First-principles data

## Sc4CSe2S in #119
DFT-LDA results
average volume per atom: 16.9 Å³/atom

## Hf5Co4Pd in #123, neutral missing hafnium atom (v_Hf) (site 3 of 3), 40 atoms per supercell
PBEsol+DMFT results
long-time d-shell moment in the paramagnet (maximum over sites): 0.513 μB
largest equal-time local magnetic moment of any d shell: 1.511 μB